Task: estimate the RPBE//r2SCAN+rVV10 result for the reaction Ge (adatom) + In (top layer) → Ge (top layer) + In (adatom) (an adatom's exchange into the top layer) on clean InN(10-10) (1.61 nm² cell) (remark: not checked against measurements).
Answer: E$_a$ 0.70 eV and activation energy for the back reaction 1.82 eV

Task: estimate the r2SCAN+rVV10 result for Ba-doped polar orthorhombic HfO$_2$ (Pca2₁) with Ba on 3.12% of cation sites and charge-compensating vacancies on 1.56% of O sites ((001) thin film, in-plane biaxial strain -2%, one Hf$_{31}$BaO$_{63}$ quasirandom supercell, homogeneous ferroelectric switching along the polar/spacer layer-exchange path) (remark: not checked against measurements).
Answer: ΔE$_{sw}$ (switching barrier) 103.0 meV per formula unit, relative energy of the reversed state (initial state = 0, dopants not redistributed) 41.0 meV per formula unit and c-axis spontaneous polarization, half the polarization change on switching 55.7 μC/cm2

Q: What does r2SCAN + T-matrix and Boltzmann transport give for As on Ga's site in β-Ga2O3 in C2/m (octahedral Ga site, charge +2, no free-carrier scattering, 1e20 defects/cm³, averaged over directions) (remark: this method missed its lab check on dopants that give free carriers; the defect's scattering is probably a little low)?
A: The k$_L$ (T = 300 K, boundary scattering length 20 nm) is 5.68 W m⁻¹ K⁻¹, the k$_L$ (T = 300 K, boundary scattering length 100 nm) is 9.26 W m⁻¹ K⁻¹ and the k$_L$ (T = 300 K, boundary scattering length 1000 nm) is 14.1 W m⁻¹ K⁻¹.

Task: estimate the r2SCAN+rVV10 result for the reaction Mo(NMe2)4 → Mo(NMe2)3* + NMe2* (Mo(NMe2)4 = tetrakis(dimethylamido)molybdenum) on clean Mo(110) (1.12 nm² periodic slab model) (remark: not checked against measurements; other bonds change too).
Answer: reaction energy from the separated reactants to the adsorbed products -5.16 eV

Task: estimate the LAK on r2SCAN geometries result for an In atom (with a share of the trapped electrons; neighbours O at 2.12, 2.17, 2.33, 2.38 and 2.53 Å; nearest metal Zn at 2.70 Å; 2.52 Å from the defect) at interstitial H (charge -1; as a hydroxyl; nearest metals Ga at 2.3 Å, Ga at 2.4 Å, Ga at 2.5 Å, In at 2.5 Å and In at 2.8 Å) in amorphous In-Ga-Zn oxide (In:Ga:Zn = 2:3:1) (remark: such values missed their lab check, which had only other elements; a learned potential made the glass; it may ionize in a larger cell; metals trap two of the electrons, and in HSE06 such forms are almost never as stable as charge +1; the sign means little, as η is near 1).
Answer: ¹¹⁵In nuclear quadrupole coupling constant (C_Q) -168 MHz and quadrupolar asymmetry 0.85

Task: estimate the rev-vdW-DF2 result for the reaction cyclo[CH2CH2CH2CHCHCH]* → chd* + H* on Si-terminated TiSi(210) (axes b < c < a) (chd: 1,3-cyclohexadiene) (remark: not checked against measurements).
Answer: reaction energy at infinite separation of the adsorbed species 0.23 eV

Q: What does rev-vdW-DF2 give for the reaction Hf(N(CH3)2)2(NH3)* → Hf(N(CH3)2)(NH3)* + N(CH3)2* on Hf/N-terminated HfN(100) (remark: the program warned about an electronic state)?
A: The length of the breaking Hf-N bond in the transition state is 3.38 Å, the ν$_{imag}$ of the transition state (magnitude, slab frozen) is 121 cm^-1, the Bader charge on the adsorbate in the transition state (net) is -0.55 e and the ΔZPE‡ (forward) is -0.05 eV.

Task: estimate the PW6B95-D3(BJ)//ωB97X-D3(BJ) result for the gas-phase reaction HfCl4 + Si(NH2)4 → Hf(NH2)Cl3 + SiCl(NH2)3 (second reactant: a molecular model of an amino group; surface modeled: silicon nitride) (remark: not checked against measurements; the pair has a much lower bound form, so the molecule may stay on the site instead).
Answer: H(products) − H(reactants) at 298 K 35.3 kJ mol⁻¹

Q: What does RPBE on rescaled r2SCAN geometries give for an unsupported (0001) film with a thickness of 0.72 nm, made of TaN in No. 187 (5 atomic layers thick, Ta-terminated top and bottom, top side covered with 6.7 ordered N adatoms per nm², current in the [11$\bar{2}$0] direction at 300 K) (remark: not checked against measurements; for the clean film: functionals differ widely on its moments)?
A: The fraction of the adsorbate-free film's ballistic conductance along the same lattice direction is 0.856.

Task: estimate the RPBE//rev-vdW-DF2 result for F loss from SiFI3* to give SiI3* and F* on Si-terminated C49-TiSi2(021) (a axis shortest, b axis longest) (remark: not checked against measurements; the surface itself rearranges; an adsorbate has partly split).
Answer: reaction energy at infinite separation of the adsorbed species -0.24 eV

Q: What does r2SCAN on HSE06 geometries give for the phosphorus–nitrogen complex (PSi–NO) in alpha-quartz SiO$_2$ in No. 154 (charge +1, spin 1/2, about C1 symmetry, nucleus: O with 1 P at 1.53 Å and 1 Si at 1.67 Å, 2.52 Å from the atom with the most spin)?
A: The ¹⁷O C$_Q$ is -6.98 MHz and the Voronoi spin population of the atom is 0.046 electrons.

Task: estimate the r2SCAN+rVV10 result for tetragonal (P42/nmc) HfO$_2$:Gd with Gd at a cation-site fraction of 6.25% and compensating V_O at an O-site fraction of 1.56% (ε$_{xx}$ = ε$_{yy}$ = +1% referred to the polar phase's (111) plane, this phase's own lowest-energy orientation, one SQS realization, Hf$_{30}$Gd$_2$O$_{63}$) (remark: the tetragonal cell is distorted, and is tetragonal only on average).
Answer: volumetric mass density 10.339 g/cm^3 and effective polar phonon frequency 236 cm^-1